Simulation summary

HSE03 gives the Cs2MgI4 (100) surface in I4/mmm, tetragonal (t_film = 8.7 Å) a calculated lowest direct bandgap of 3.558 eV. DFT (LDA) gives As substituting for P (site 2 of 2) in Y6P3TeSe2 in P-1 (1 in 9) a density of states within about 0.4 eV of the Fermi energy of 0.331 states/eV per atom. DFT-HSE06 gives C(N) (next to 2 Mg, 3 Nb and 1 Sc) in MgScNb2N4 in P2/m, monoclinic (on 1 of 16 sublattice sites) (remark: doubtful: the cells may differ in a second way, such as a distortion that only some of them made, so their differences needn't come from the stated change) a density of states within about 0.4 eV of the Fermi energy of 0.100 states/eV per atom. DFT-r2SCAN gives the Sc6TaO12 (11-20) surface in R-3, rhombohedral (t_film = 9.2 Å) an ionisation energy of 5.5 eV. DFT-HSE06 gives the AuZn5 (010) surface in P21/m, monoclinic (t_film = 12.0 Å) a calculated band gap of 0.0 eV. r²SCAN+SOC gives La substituting for Hf in Hf2Cr3Si in P63/mmc (1 in 12) (remark: doubtful: it includes the strain energy of another functional's geometry) a substitutional energy of 2.7 eV. DFT-PBEsol predicts that S(Se) (next to 3 Mg and 3 Sc) in MgScSe2 in P-3m1, trigonal (on 1 of 18 sublattice sites) has a substitutional energy of -0.4 eV. DFT-HSE06 gives the Hf3RhCo2Al3 (10-10) surface in P-62m, hexagonal (t_film = 17.8 Å) a calculated band gap of 0.0 eV. DFT-HSE06 gives V(Hg)[0] in CsRbHgSn in Amm2, orthorhombic (32-atom supercell) a highest spin moment of any atom of 0.000 Bohr magnetons. r²SCAN+SOC gives As(Ge) (next to 5 Ge, 2 Mo and 3 W) in ordered W0.2Mo0.8Ge2 in Fmmm, orthorhombic (on 1 of 30 sublattice sites) a density of states within about 0.4 eV of the Fermi energy of 0.218 states/eV per atom. SevenNet-0 (machine-learned potential) predicts that Ti5Ni3 in P4/mmm, tetragonal has a formation enthalpy of -0.4 eV atom⁻¹. BEEF-vdW predicts that Au substituting for Pt (site 2 of 3) in TaRh6Pt5 in Cmmm (1 in 15) has a density of states within about 0.4 eV of the Fermi energy of 1.171 states/eV per atom. EAM (force field) gives the (10-10) surface of Ti3Mo3Al2 in R32 (8.1 Å film) a γ_surf of 1.4 J m-2. DFT-HSE06 predicts that KNaLiAu3P2 in R3m, rhombohedral (remark: doubtful: it includes the strain energy of another functional's geometry) has an E_mix (ref. KNa2Au3P2 and KLi2Au3P2, both R-3m) of 1.158 meV per atom. BEEF-vdW predicts that the (110) surface of Fe5AlSi4 in P4/mmm (7.8 Å film) has a density of states within about 0.2 eV of the Fermi energy of 0.911 states/eV per atom. r²SCAN+D3(BJ)-ATM+SOC gives Mo3S2Se3Te in Cm a formation enthalpy of -0.8 eV atom⁻¹. DFT-HSE06 predicts that a neutral H interstitial in Ti4Pt3 in R-3 (28-atom cell, Ti-rich) (remark: doubtful: it includes the strain energy of another functional's geometry) has an E_form of 0.3 eV. rVV10 predicts that a nanosheet of ScPS4 (scandium thiophosphate) in P-1, triclinic (2-layer) (remark: doubtful: the result may have an error that comes from the set-up or the analysis) has an average electron effective mass of 1.13 mₑ. optPBE-vdW predicts that Fe(Mn)[0] in Ti2MnFe in Fm-3m, cubic (32-atom supercell) has a density of states within about 0.4 eV of the Fermi energy of 0.823 states/eV per atom, a spin polarisation near the Fermi level of -16.87 %, a total spin magnetic moment of the cell of 1.989 Bohr magnetons and a highest spin moment of any atom of 0.285 Bohr magnetons. DFT-r2SCAN gives the Pb4SnSSe4 (100) surface in C2/m, monoclinic (t_film = 12.3 Å) an electron affinity of 3.8 eV. MACE-MPA-0 (machine-learned potential) predicts that V(Ni)[0] (next to 4 Fe and 8 Ni) in Fe4Co4Ni5 in I4/m, tetragonal (relative to the pure elements, supercell of 26 atoms) has an E_form of 1.8 eV. DFT-r2SCAN gives In2Ga3P2Sb3 in Cm, monoclinic a unit-cell edge length a of 14.13 angstrom, a lattice constant b of 4.264 angstrom and a cell parameter along the c axis of 10.38 angstrom. DFT (LDA) predicts that a (100) surface slab of Pd4Au4Bi (~9 Å thick, indexed on the ordered crystal's axes) has a calculated band gap of 0.0 eV. AM05 gives KAuC2 in P4/mmm, tetragonal a calculated largest gap near EF of 1.971 eV and a calculated occupied-unoccupied gap of 1.971 eV.